Calculations on the bound C–vacancy pair, with the vacancy on the Pt site, in cubic platinum dialuminide (PtAl2) in Fm-3m (vacancy creation plus C insertion beside 8 Al, CH4 dissociating to supply C and give off H2, removed Pt at the pure element's chemical potential) with DFT-r2SCAN (remark: not checked against measurements) yield a solution energy (without zero-point energy) of 5.22 eV and a solution energy (with zero-point energy) of 4.58 eV.
Calculations on the bound N–vacancy pair, with the vacancy on the Al site, in tetragonal titanium trialuminide (TiAl3) in I4/mmm (energetically most favorable Al site, N adjacent to 3 Al and 2 Ti, including the cost of creating the vacancy, NH3 as N source with H2 as by-product, elemental Al reference) with RPBE on rescaled r2SCAN geometries (remark: not checked against measurements) yield a solution energy (without zero-point energy) of 1.77 eV and a solution energy (with zero-point energy from r2SCAN) of 1.36 eV.
With r2SCAN+rVV10 on rescaled r2SCAN geometries, we obtain for the bound Br–vacancy pair, with the vacancy on the Al site, in cubic nickel monoaluminide (NiAl) in Pm-3m (Br adjacent to 8 Ni and 6 Al, including the cost of creating the Al vacancy, relative to gas-phase Br2 and pure aluminum) (remark: not checked against measurements) a solution energy (without zero-point energy) of 4.38 eV and a solution energy (with zero-point energy from r2SCAN) of 4.39 eV.
With DFT-r2SCAN, we obtain for the bound O–vacancy pair, with the vacancy on the N site, in tetragonal TiAlN2 in I41/amd (O next to 3 Al and 3 Ti, including the vacancy's formation, O taken from H2O with release of H2, removed N referred to the pure element) (remark: not checked against measurements) a solution energy (without zero-point energy) of 0.76 eV and a solution energy (with zero-point energy) of 0.54 eV.
Calculations on one Cl2 molecule in a-C:H (36 at.% H, C96H54) (deepest energy well in a single cell, centered 1.66 Å from the closest atom of the undisturbed matrix, with a closest contact of 1.93 Å between Cl and H) with r2SCAN on r2SCAN+rVV10 geometries (remark: not checked against measurements; the glass is a bond-switching model; for the intact gas, which may also react with the glass) yield a solution energy (from the free gas, negative if bound) of 4.78 eV.
Calculations on one Xe atom in organosilica glass (SiCOH) with Si:CH3 = 3:1 (model composition Si30C10O55H30) (deepest energy well in a single cell, centered 3.25 Å from the closest atom of the undisturbed matrix, with a closest contact of 3.30 Å between Xe and H) with r2SCAN on r2SCAN+rVV10 geometries (remark: not checked against measurements; the glass is a bond-switching model) yield a solution energy (from the free gas, negative if bound) of -0.08 eV.
Calculations on an Mo atom dissolved interstitially in amorphous GeO2 (total cell charge 0, mean over cells of the lowest-energy site) with DD-PBE0 on r2SCAN geometries (remark: not checked against measurements; a learned potential made the glass) yield a solution energy (against a free Mo atom) of -4.21 eV.
Calculations on the bound C–vacancy pair, with the vacancy on the Al site, in trigonal Ni2Al3 in P-3m1 (lowest-energy Al site, C coordinated by 4 Ni and 1 Al, vacancy formation energy included, C from CH4 releasing H2, Al referenced to the pure element) with PBEsol on rescaled r2SCAN geometries (remark: not checked against measurements) yield a solution energy (without zero-point energy) of 5.61 eV and a solution energy (with zero-point energy from r2SCAN) of 5.01 eV.
With RPBE on rescaled r2SCAN geometries, we obtain for a N interstitial in orthorhombic nickel monosilicide (NiSi) in Pnma (most favorable position, N surrounded by 2 Si and 3 Ni atoms, with respect to N in gaseous N2) (remark: not checked against measurements) a solution energy (without zero-point energy) of 2.23 eV and a solution energy (with zero-point energy from r2SCAN) of 2.27 eV.
With PBEsol on r2SCAN geometries, we obtain for Ta-site Mo in trigonal tantalum heminitride (Ta2N) in P-31m (chemical potentials bounded by the elemental phases or spontaneous vacancy formation, competing compounds not considered) (remark: not checked against measurements) a solution energy (Ta-rich, Mo from bulk Mo) of 0.97 eV and a solution energy (N-rich, Mo from bulk Mo) of -0.61 eV.
With PBEsol on r2SCAN geometries, we obtain for Sc-site Ti in cubic scandium trialuminide (Al3Sc) in Pm-3m (chemical potentials bounded by the elemental phases or spontaneous vacancy formation, competing compounds not considered) (remark: not checked against measurements) a solution energy (Al-rich, Ti from bulk Ti) of -1.49 eV and a solution energy (Sc-rich, Ti from bulk Ti) of 0.40 eV.
Calculations on Ti-site Na in hexagonal pentatitanium trisilicide (Ti5Si3) in P63/mcm (energetically preferred site among the inequivalent ones) with RPBE on r2SCAN geometries (remark: not checked against measurements) yield a solution energy (against bulk Na and bulk Ti) of 2.85 eV.